Li<sub>3</sub>P (space group P6/mmm) by DFT (LDA) => lowest Γ-point phonon frequency excluding acoustic modes (imaginary reported as negative) 52.21 1/cm
Ge5Si9 (space group C2), -0.8% biaxial strain in the (001) plane by GFN1-xTB (tight binding) => theoretical direct gap E<sub>g</sub>,dir 0.531 eV